{"compound": "MnFe₈Pt₃Pd₄", "space_group": "P4mm", "method": "hybrid DFT (HSE06)", "theoretical band gap [eV]": 0.00}
{"compound": "Na2SiMoN4", "space_group": "I-4", "method": "r2SCAN+D3(BJ)-ATM", "theoretical band gap [eV]": 2.62}
{"compound": "Ce₂IrGe", "space_group": "P2₁/m", "method": "rMS-RPBEl", "theoretical band gap [eV]": 0.00}
{"compound": "NaBeAs", "space_group": "P4/nmm", "method": "TASK", "theoretical band gap [eV]": 2.47}
{"compound": "C14H4Br10", "space_group": "P-1", "system": "at 1 GPa", "method": "mBEEF", "theoretical band gap [eV]": 3.10}
{"compound": "CdGaPSe", "space_group": "R3m", "method": "evGW@r2SCAN", "theoretical band gap [eV]": 1.80}
{"compound": "RbAgRuCl6", "space_group": "P312", "method": "hybrid DFT (HSE06)", "remark": "doubtful: the run may have ended in a false, metastable or unconverged electronic or spin state", "theoretical band gap [eV]": 0.00}
{"compound": "CdHgZn₃Se₅", "space_group": "Imm2", "system": "biaxially strained by +1% in the (001) plane", "method": "mBJ", "theoretical band gap [eV]": 1.72}